Task: estimate the Eliashberg theory (on r2SCAN's linear response, with PBEsol's spin-orbit correction) result for Cd1 Nb12 Sb3 (space group Fm-3, no. 202) (spin-orbit: if heavy).
Answer: ξ0 (clean limit, r2SCAN + any SOC correction) 3 nm, superconducting gap variation across the Fermi surface (r2SCAN, SOC-corrected where applicable) 16 % and electron–phonon coupling constant times mean square phonon energy (r2SCAN, including any spin–orbit correction) 570 meV²

Task: estimate the Eliashberg theory (on r2SCAN's linear response, with PBEsol's spin-orbit correction) result for Lu3BN (space group R-3m) (spin-orbit: if heavy).
Answer: ξ0 (clean limit, r2SCAN + any SOC correction) 995 nm and electron–phonon coupling constant times mean square phonon energy (r2SCAN, including any spin–orbit correction) 466 meV²

Task: estimate the Eliashberg theory (on r2SCAN's linear response, with PBEsol's spin-orbit correction) result for Sr2Ir (space group Fm-3m) (spin-orbit: if heavy).
Answer: ξ0 (clean limit, r2SCAN + any SOC correction) 1011 nm and electron–phonon coupling constant times mean square phonon energy (r2SCAN, including any spin–orbit correction) 42 meV²

Q: What does Eliashberg theory (on r2SCAN's linear response, with PBEsol's spin-orbit correction) give for Ba1 Rh2 Sb2 (space group I4/mmm, no. 139) (spin-orbit: if heavy)?
A: The ξ0 (clean limit, r2SCAN + any SOC correction) is 486 nm and the electron–phonon coupling constant times mean square phonon energy (r2SCAN, including any spin–orbit correction) is 77 meV².

Q: What does Eliashberg theory (on r2SCAN's linear response, with PBEsol's spin-orbit correction) give for ordered Ta0.75Nb0.25C (space group Cmmm, no. 65)?
A: The ξ0 (clean limit, r2SCAN + any SOC correction) is 49 nm, the electron–phonon coupling constant times mean square phonon energy (r2SCAN, including any spin–orbit correction) is 1246 meV² and the electron-phonon-coupling-weighted log-average phonon energy is 21.5 meV.

Task: estimate the Eliashberg theory (on r2SCAN's linear response, with PBEsol's spin-orbit correction) result for AgSb3 (space group R-3m).
Answer: ξ0 (clean limit, r2SCAN + any SOC correction) 120 nm, electron–phonon coupling constant times mean square phonon energy (r2SCAN, including any spin–orbit correction) 84 meV² and electron-phonon-coupling-weighted log-average phonon energy 7.6 meV

Task: estimate the Eliashberg theory (on r2SCAN's linear response, with PBEsol's spin-orbit correction) result for In1 Sn1 Te2 (space group P4/mmm, no. 123) (spin-orbit: if heavy).
Answer: ξ0 (clean limit, r2SCAN + any SOC correction) 105 nm, superconducting gap variation across the Fermi surface (r2SCAN, SOC-corrected where applicable) 39 % and electron–phonon coupling constant times mean square phonon energy (r2SCAN, including any spin–orbit correction) 69 meV²

Q: What does Eliashberg theory (on r2SCAN's linear response, with PBEsol's spin-orbit correction) give for Hf4 Mo4 Os1 Ta3 (space group P4/mmm, no. 123)?
A: The ξ0 (clean limit, r2SCAN + any SOC correction) is 39 nm, the λ⟨ω²⟩ is 224 meV² and the r2SCAN logarithmically averaged phonon energy ħω_log, with the spin-orbit coupling correction if any is 13.6 meV.

Q: What does Eliashberg theory (on r2SCAN's linear response, with PBEsol's spin-orbit correction) give for CdI2-type rhodium ditelluride (spin-orbit: if heavy)?
A: The ξ0 (clean limit, r2SCAN + any SOC correction) is 160 nm, the superconducting gap variation across the Fermi surface (r2SCAN, SOC-corrected where applicable) is 38 % and the electron–phonon coupling constant times mean square phonon energy (r2SCAN, including any spin–orbit correction) is 123 meV².

Task: estimate the Eliashberg theory (on r2SCAN's linear response, with PBEsol's spin-orbit correction) result for As6 Sn7 Te1 (space group R-3, no. 148) (spin-orbit: if heavy).
Answer: ξ0 (clean limit, r2SCAN + any SOC correction) 218 nm, superconducting gap variation across the Fermi surface (r2SCAN, SOC-corrected where applicable) 24 % and electron–phonon coupling constant times mean square phonon energy (r2SCAN, including any spin–orbit correction) 123 meV²

Task: estimate the Eliashberg theory (on r2SCAN's linear response, with PBEsol's spin-orbit correction) result for Ca1 Pb5 (space group P-3m1, no. 164) (spin-orbit: if heavy).
Answer: ξ0 (clean limit, r2SCAN + any SOC correction) 38 nm, superconducting gap variation across the Fermi surface (r2SCAN, SOC-corrected where applicable) 14 % and electron–phonon coupling constant times mean square phonon energy (r2SCAN, including any spin–orbit correction) 49 meV²

Task: estimate the Eliashberg theory (on r2SCAN's linear response, with PBEsol's spin-orbit correction) result for Ac1 Pb3 (space group R-3m, no. 166).
Answer: ξ0 (clean limit, r2SCAN + any SOC correction) 49 nm, electron–phonon coupling constant times mean square phonon energy (r2SCAN, including any spin–orbit correction) 45 meV² and r2SCAN logarithmically averaged phonon energy ħω_log, with the spin-orbit coupling correction if any 5.1 meV